DFT results

An In atom (with a share of the trapped electrons; neighbours O at 2.13, 2.16, 2.16, 2.22 and 2.25 Å; nearest metal Zn at 2.88 Å; 2.53 Å from the defect) at interstitial H (charge -1; as a hydroxyl; nearest metals Zn at 2.4 Å, In at 2.5 Å, Zn at 2.6 Å, In at 2.7 Å and Zn at 2.7 Å) in a-InZnO (In:Zn = 1:2) was studied in r²SCAN (remark: such values missed their lab check, which had only other elements; a learned potential made the glass; it may ionize in a larger cell; metals trap two of the electrons, and in HSE06 such forms are almost never as stable as charge +1; the sign means little, as η is near 1), where its nuclear quadrupole interaction constant C_Q(¹¹⁵In) equals -114 MHz and its EFG tensor asymmetry equals 0.81.